At the r²SCAN level, monoclinic CN₂Ti₃ (Cm, no. 8) shows a ΔEf of -1.2 eV atom⁻¹.